DFT results

According to DFT-r2SCAN, Li2AuCl3 [No. 164] has a computed band gap of 1.82 eV.